tantalum disulfide, isolated sheet, +2.4% biaxial strain in its plane by GGA-PBEsol => DOS within ~0.2 eV of E_F 0.769 states/eV per atom, energy difference ΔE with respect to the unstrained lattice 17.60 meV atom⁻¹, average in-plane stress σ_2D (+ tensile, − compressive) 3.611 N/m